Simulation summary

Hf4Se5S3 (Pm) (ordered Pm structure with 33% unlike-atom pairs) was studied in r2SCAN+D3(BJ), where its mean atomic volume equals 24 Å³ per atom.